compound & case & functional & remark & result \\
\hline
α-cristobalite SiO2(101) with 4.9 single silanols per nm² & reaction O-H* + SiMe3Cl → O-SiMe2Cl* + CH4 (first ligand exchange), 1.63 nm² cell & transition-state theory on HSE06-D3(BJ)//r2SCAN+rVV10 & r2SCAN+rVV10 missed its lab check on barriers; a lower path may exist; other bonds change too & log10(rate/s⁻¹) per free site from the gas at 1 Torr, 100 °C -17.2; log10(rate/s⁻¹) per free site from the gas at 1 Torr, 200 °C -13.5; log10(rate/s⁻¹) per free site from the gas at 1 Torr, 300 °C -11.1; log10(rate/s⁻¹) per free site from the gas at 1 Torr, 400 °C -9.3; base-10 logarithm of the rate constant (s⁻¹) at 100 °C, with the adsorbed state as the initial state -13.1; base-10 logarithm of the rate constant (s⁻¹) at 200 °C, with the adsorbed state as the initial state -7.8 \\
otherwise H-covered Si(110) & reaction Si2H6(g) → SiH3* + SiH3* (dissociative adsorption) at two top atoms that surface each other across a trough (bare Si and bare Si), 1.25 nm² cell & transition-state theory on RPBE//r2SCAN+rVV10 & r2SCAN+rVV10 missed its lab check on barriers; a barrierless path may exist & log10(rate/s⁻¹) per free site from the gas at 1 Torr, 400 °C -5.1; log10(rate/s⁻¹) per free site from the gas at 1 Torr, 600 °C -3.3; log10(rate/s⁻¹) per free site from the gas at 1 Torr, 800 °C -2.1; log10(rate/s⁻¹) per free site from the gas at 1 Torr, 1000 °C -1.3 \\